Within DFT (PBEsol), B₂CaO₆Si [R3̄] (+2% biaxial strain in the (11-20) plane) is found to have a low-frequency dielectric constant of 9.6.
Within DFT (PBEsol), AgRu7 [P4/mmm] (on the lattice of AgCu7) is found to have a minimum optical phonon frequency ω_min at the Γ point (imaginary modes negative) of 107.3 cm^-1.
Within GFN1-xTB (tight binding), Ge₅SiSn₂ [Cm] (+2% biaxial strain in the (001) plane) is found to have a minimum optical phonon frequency ω_min at the Γ point (imaginary modes negative) of 38.16 cm^-1.
C₃Ta₂W₂ [C2/m] was studied in optB86b-vdW, where its near-Fermi-level density of states (DOS, window half-width ≈ 0.2 eV) equals 0.323 states/eV per atom.
Within BEEF-vdW, LiKMoO4 [I-4] is found to have an electron band mass of 2.99 m0.
Ag₂Cl₆Zr [R3̄] was studied in rVV10, where its calculated band gap Eg equals 2.53 eV.
B₂Re [P6₃/mmc] was studied in hybrid DFT (HSE06), where its near-Fermi-level density of states (DOS, window half-width ≈ 0.4 eV) equals 0.306 states/eV per atom.
Al₄InP₅ [R3m] was studied in DFT (PBEsol), where its minimum optical phonon frequency ω_min at the Γ point (imaginary modes negative) equals 51.11 cm^-1, its ⟨ε∞⟩ equals 8.736, its isotropic average of the lattice thermal conductivity tensor at 300 K equals 30.90 W/m-K, its lattice thermal conductivity κ⊥ (normal to c) at 300 K equals 40.03 W/m-K, its direction-averaged lattice contribution to the thermal conductivity at 300 K with every element isotopically pure equals 30.94 W/m-K and its direction-averaged n(0) equals 2.956.